First-principles data

- IrSn4 in P4/nbm, (100) surface, 12.7 Å film: HSEsol (remark: doubtful: it includes the strain energy of another functional's geometry) surface formation energy 1.19 J m-2